DFT results

* C-substituted O site in an a-HfO2 stack with TiN(001) electrodes on both sides and 5.2 more O per square nanometre, electrode surface layer at interface 1, local coordination 1×Hf + 1×Ti, areal concentration 8.6×10¹³ cm⁻²: LAK (remark: one site in one model; the defect moves or rebonds away from this site; includes a wider rearrangement of the stack; only its sign was checked against measurements) electron barrier shift (positive for an increase in effective work function) -0.14 eV